Computed values

BaPt4Cd (F-43m), +2% biaxial strain in the (001) plane
functional: r²SCAN
lowest optical phonon frequency at Γ (imaginary shown as negative): 51.27 cm^-1

monoclinic In₂ZnTe₂Se₂ (C2, #5)
functional: PBEsol
theoretical energy band gap: 0.61 eV

cubic sodium magnesium arsenide (NaMgAs) (F4̄3m, #216), on the lattice of NaMgSb
functional: M08-HX
theoretical energy band gap: 2.88 eV

Pb5Se4Te (C2/m), +1.5% uniaxial strain along [001]
functional: GFN1-xTB (tight binding)
strain energy: 0.979 meV atom⁻¹
stress along the uniaxial loading direction (positive for tension): 0.793 GPa

orthorhombic Pb₂GeSn (Pmm2, #25), at 4.5 GPa
functional: HSEsol
theoretical energy band gap: 0.00 eV

trigonal magnesium mercury zinc selenide (Mg₂HgZn₃Se₆) (P3m1, #156)
functional: PBEsol
bulk modulus: 55 GPa

orthorhombic aluminum gallium nitride (Al₄GaN₅) (Immm, #71)
functional: r²SCAN
volume per atom: 8.5 Å^3/atom

Ti2AlN (P63/mmc), +1.12% shear strain between [0001] and [11-20]
functional: HSE12s
mean density of states in a window of roughly ±0.2 eV centred on EF: 0.367 states/eV per atom
strain energy: 0.719 meV atom⁻¹
τ: 1.619 GPa